DFT results

compound, space group, system, method, remark, result
CuNa₂AsSe₄, I-42m, in the unit cell of Na₂CuAsS₄, MACE-MPA-0 (machine-learned potential), -, lowest optical phonon at the zone centre (negative if imaginary) 37.21 cm⁻¹
MgCdZnTe3, Cm, -, PBEsol, -, calculated band gap 1.30 eV
VIr, Pm-3m, -, MS1, -, calculated band gap 0.00 eV
PtCa₂O₄, Cmmm, -, r²SCAN+D3(BJ)-ATM, -, lowest optical phonon at the zone centre (negative if imaginary) 120.0 cm⁻¹; mean electronic relative permittivity 4.119; long-wavelength refractive index (mean over directions) 2.030
Ruddlesden–Popper Sr3Ti2O7, I4/mmm, +0.75% shear strain between [100] and [001], PBEsol, without LO-TO splitting, top optical phonon 683 cm-1
HfTiMoNi, F-43m, -, PBEsol, -, "elastic constant C44 73.46 GPa; Drude plasma energy (mean over directions) 3.397 eV; resistivity times mean free path, ρλ (mean over directions) 16.89 10⁻¹⁶ Ω m²; Poisson's ratio (Hill average) 0.307; longitudinal speed of sound in a polycrystal 5.198 km/s; transverse speed of sound in a polycrystal 2.743 km/s"
BiTeF, P3m1, -, vdW-DF-cx, -, hole mass (harmonic mean over directions) 0.397 m_e; shear modulus (Hill average) 17.09 GPa; Young's modulus (Hill average) 44.78 GPa; elastic constant C11 99.54 GPa; elastic constant C12 42.03 GPa
GaInTe₃, Cmc2₁, under uniaxial strain of +1.5% in the [100] direction, r²SCAN+D3(BJ), -, lowest optical phonon at the zone centre (negative if imaginary) 24.57 cm⁻¹